Simulation summary

| crystal | case | theory | remark | E_des of the etch product [eV] |
|---|---|---|---|---|
| AgCl(100) | reaction Ag(OCH3)* → Ag vacancy + Ag(OCH3)(g) at a top Ag atom (originally bonded to 4 Cl), 1.81 nm² cell | rev-vdW-DF2//r²SCAN+rVV10 | not checked against measurements; the whole slab distorted, so it may not be the real surface | 2.64 |
| α-AlF3(01-12) at its sixfold site | reaction Al(acnac)2* + F* → Al vacancy + AlF(acnac)2(g) (acnac = 4-iminopent-2-en-2-olate) at a top Al atom (originally bonded to 6 F), 1.92 nm² cell | ωB97M-V//r²SCAN+rVV10 | not checked against measurements; a state may be metastable | 5.87 |
| Fe(110) surface with an adatom | reaction FeCl2(CO)* → FeCl2(CO)(g) at the added Fe atom (originally bonded to 4 Fe), 1.44 nm² slab cell | RPBE//r²SCAN+rVV10 | not checked against measurements; a ligand lies nearer to the terrace than to the adatom; a state may be metastable | 3.12 |
| (001) SnF4 | reaction Sn(en)* + 4 F* → Sn vacancy + SnF4(en)(g) (en = ethylenediamine) at a top Sn atom (originally bonded to 6 F), 1.65 nm² slab cell | RPBE//r²SCAN+rVV10 | not checked against measurements | 1.61 |
| (111) CdF2 | reaction Cd(HCOO)* + F* → Cd vacancy + CdF(HCOO)(g) at a top Cd atom (originally bonded to 7 F), 1.50 nm² slab cell | RPBE//r²SCAN+rVV10 | not checked against measurements; a state may be metastable | 2.03 |
| surface-fluorinated monoclinic HfO2(-111) (F coverage: 18.3 atoms/nm²) | reaction Hf(NMe3)2* + 4 F* → Hf vacancy + HfF4(NMe3)2(g) at a top Hf atom (originally bonded to 6 F; already out on the surface, 6.3 Å from its lattice site), restructured surface, 1.31 nm² supercell | HSE06-D3(BJ)//r²SCAN+rVV10 | not checked against measurements; includes a rearrangement of the surface; the surface has many rebuilt forms, and lower ones may exist; the surface is metastable, as it has a lower form | 3.51 |
| fluorinated bixbyite Y2O3(111), F areal density 3.1 × 10¹⁴ cm⁻² | reaction Y(NMe2)2* + F* → Y vacancy + YF(NMe2)2(g) at a top Y atom (originally bonded to 3 O and 3 F), 1.94 nm² slab cell | r²SCAN+rVV10 | not checked against measurements; a state may be metastable | 7.45 |
| α-PdCl2(110) | reaction Pd(C2H5)* + Cl* → Pd vacancy + PdCl(C2H5)(g) at a top Pd atom (originally bonded to 4 Cl), 1.55 nm² cell | RPBE//r²SCAN+rVV10 | not checked against measurements | 0.55 |
| (110) MgF2 | reaction Mg(tfac)2* → Mg vacancy + Mg(tfac)2(g) (tfac = trifluoroacetylacetonate) at a top Mg atom (originally bonded to 5 F), 1.58 nm² slab cell | RPBE//r²SCAN+rVV10 | not checked against measurements; a state may be metastable | 0.59 |
| β-ZrF4(100) with one added ZrF4 unit | reaction Zr(OH)3* + F* → ZrF(OH)3(g) at the added Zr atom (originally bonded to 6 F), 1.54 nm² cell | rev-vdW-DF2//r²SCAN+rVV10 | not checked against measurements | 2.16 |
| (110) ZnF2 | reaction Zn(CF3COO)* + F* → Zn vacancy + ZnF(CF3COO)(g) at a top Zn atom (originally bonded to 5 F), 1.65 nm² slab cell | RPBE//r²SCAN+rVV10 | not checked against measurements | 1.82 |
| five-coordinate site of GaF3(01-12) | reaction Ga(tfac)2* + F* → Ga vacancy + GaF(tfac)2(g) (tfac = trifluoroacetylacetonate) at a top Ga atom (originally bonded to 5 F), 2.01 nm² slab cell | ωB97M-V//r²SCAN+rVV10 | not checked against measurements; a state may be metastable | 4.26 |